DFT results

| crystal | symmetry | theory | result |
|---|---|---|---|
| ordered La<sub>3</sub>Zn<sub>1.5</sub>Cd<sub>0.5</sub> | Amm2, #38 | r2SCAN | density of electronic states g(E) within roughly 0.4 eV on either side of the Fermi level 1.029 states/eV per atom; maximum zone-centre vibrational frequency of the computational cell 141.2 cm⁻¹; mixing energy relative to La<sub>3</sub>Zn<sub>2</sub> and La<sub>3</sub>Cd<sub>2</sub> in the I4/mmm structure 8.657 meV/atom |
| MgAu<sub>2</sub>Sn | P4/mmm, #123 | PBEsol | E<sub>form</sub> -0.3 eV per atom |
| Cd3HgS4 | Cmmm | HSE06 | calculated minimum direct band gap 0.754 eV |
| ScZr<sub>3</sub> | Pmm2, #25 | PBEsol | polycrystalline transverse sound velocity 2.767 km s⁻¹; θ<sub>D</sub> from elastic constants 325.0 K |